Computed values

HfTiSi2 in P21/m, Al substituting for Si (next to 4 Hf, 2 Si and 3 Ti), 6.25% Al by DFT-PBE → density of states within about 0.4 eV of the Fermi level 0.384 states/eV per atom